Calculated properties

Task: estimate the DFT-r2SCAN result for a defect pair of Hf replacing Ge and a H interstitial in hexagonal GeO2 (charge +1, C1 symmetry, local vibrational mode: the 3rd highest of 3, mostly of atoms other than the defect's H, in a phonon gap) (remark: may lie within the host's longitudinal optical band).
Answer: share of the mode's kinetic energy (on an O 1.01 Å from the defect's H) 0.76, share of the mode's kinetic energy (on a nearby Ge) 0.09 and share of the mode's kinetic energy (on the defect's H) 0.05

Q: What does RPBE//rev-vdW-DF2 give for the reaction SiH2I2* → SiHI2* + H* on Si-terminated Mo3Si(110) precovered with 3.7 PF3 per nm² (1.35 nm² cell) (remark: the layer rearranges into a higher form than its reference, and a lower one may exist; an adsorbed state may be short-lived; the saddle is mainly another motion than the bond's breaking; the top lies below the separated reactants or products)?
A: The reverse activation barrier from the separately adsorbed products is 0.44 eV.

Q: What does B3LYP-D4/C-PCM give for the third transition state in the aqueous cleavage of the Si-O bond of Si(NH2)2(OH)-OSiH3 (a cluster model of silicon oxynitride) by HF with HCl (3 further explicit waters, etchant at 1 mol/L, its parts already together, associative path; at this point: 3 H transfers)?
A: The Si-O distance (bond to the leaving group) is 1.656 Å and the magnitude of the imaginary frequency is 582 cm-1.

Task: estimate the r²SCAN ΔSCF on r²SCAN+rVV10 geometries result for a Si atom (in C3H9Si; bonded to 3 C, and to 2 Cu of the surface) of the adsorbed product of the step SiMe3(NMe2) → SiMe3* + NMe2* on pristine copper (110) substrate (coverage 0.93 per nm²) (remark: its lab check passed, but had no case like this; the product may have lower forms).
Answer: core-level Si 2p3/2 binding energy (from the Fermi level, calibrated to one measured line) 99.36 eV

Q: What does rev-vdW-DF2 give for the splitting of surface-bound N2H4 into 2 surface-bound NH2 fragments on iridium(111) with a pre-existing chlorine coverage of 7.8 atoms per nm² (1.03 nm² cell) (remark: this method missed its lab check on clean surfaces' barriers; the layer rearranges into a higher form than its reference, and a lower one may exist; the search may have missed a lower arrangement of the layer; the saddle is mainly another motion than the bond's breaking)?
A: The activation barrier from the adsorbed reactant is 1.09 eV and the reverse activation barrier from the separately adsorbed products is 0.73 eV.

Q: What does DFT-PBEsol give for the band of the Si-O stretch of OH bonded to Si (mixed with the bend of OH bonded to Si; motion of the slab's own bonds; the higher in wavenumber of 2 such; one mode per cell) at the reacting site before the step O-H* + O-SiH3* → (O)2SiH2* + H2 (earlier: SiH3(NiPr2) binds at O-H and loses NiPr2 as HNiPr2) on amorphous SiO2 with 4.1 OH per nm² (1.5 nm² cell) (remark: not checked against measurements; one small patch, and a learned potential made the glass; rough, from few k-points)?
A: The infrared intensity (per cell, summed over both in-plane directions) is 8.3 km/mol.

Task: estimate the PBE0-D3(BJ)//ωB97X-D3(BJ) result for the gas-phase dissociative electron attachment e⁻ + VH(NHMe)3 → V(NHMe)3⁻ + H (remark: not checked against measurements).
Answer: thermochemical threshold energy at 0 K 1.91 eV

Task: estimate the RPBE//rev-vdW-DF2 result for CH3CH2O adsorbed on the (0001) surface of Ru precovered with 1.9 chd per nm² (1.59 nm² cell, chd: 1,3-cyclohexadiene) (remark: the same calculation in rev-vdW-DF2 missed its lab check on clean surfaces).
Answer: formation energy (against CH4(g), H2O(g) and H2(g)) 2.11 eV

Q: What does transition-state theory with Eckart tunneling on ωB97M-V//ωB97X-D3(BJ) give for the ligand-exchange pathway from ZnH(C2H5) + SiH4 to ZnH2 + SiH3CH2CH3 in the gas phase (remark: not checked against measurements)?
A: The log10 of the rate constant in cm³ molecule⁻¹ s⁻¹ (100 °C, high-pressure limit) is -32.0, the log10 of the rate constant in cm³ molecule⁻¹ s⁻¹ (200 °C, high-pressure limit) is -28.0, the log10 of the rate constant in cm³ molecule⁻¹ s⁻¹ (300 °C, high-pressure limit) is -25.4 and the log10 of the rate constant in cm³ molecule⁻¹ s⁻¹ (400 °C, high-pressure limit) is -23.5.

Q: What does r²SCAN+rVV10 give for S2Zr (P-3m1, #164) (1T polytype)?
A: The Bader charge of S (on the site beside 3 Zr) is -1.08 e and the Bader charge of Zr (on the site beside 6 S) is 2.17 e.

Q: What does r²SCAN with half a core hole give for an O atom (of a hydroxyl; neighbours Ga at 1.88 Å (which has 4 O), In at 2.18 Å (6 O); H at 0.969 Å; 0.97 Å from the defect) at interstitial H (charge +1; as a hydroxyl; nearest metals Ga at 2.4 Å, In at 2.6 Å, Zn at 2.7 Å, Ga at 2.9 Å and Zn at 3.4 Å) in InGaZnO4 (amorphous, low density, 5.24 g/cm³) (1 eV broadening, energy scale calibrated to ZnO's measured peak) (remark: such values missed their lab check; a learned potential made the glass)?
A: The onset of the O K-edge absorption (where the cross-section reaches 0.25 Mb) is 534.12 eV, the centroid of the O K-edge absorption (over 528 to 548 eV) is 540.21 eV, the peak energy of the O K-edge absorption (1st of 3 peaks) is 536.3 eV, the peak energy of the O K-edge absorption (2nd of 3 peaks) is 540.3 eV and the peak energy of the O K-edge absorption (3rd of 3 peaks) is 546.3 eV.

Q: What does PBE0-D3(BJ)/SMD//B3LYP-D4 give for aqueous Zr-O scission with H3PO4 as the etching species (Zr(OH)3-OZr(OH)3 cluster for ZrO2) (no further explicit waters, etchant at 1 mol/L, a path on which the metal first binds the new group) (remark: this method missed its lab check; the metal has fewer neighbors than in many solids, so may react far more easily than its film; the metal may hold too few waters; ωB97M-V's barriers on metals are below measured ones; forms with a further bridge, which can be much lower, were left out)?
A: The Gibbs energy barrier at 25 °C (largest rise from the reactants or any minimum reached first, even off the path) is 51.9 kJ/mol and the log10 of the Eyring rate per bond in s⁻¹ (25 °C, 1 mol/L of etchant) is 3.7.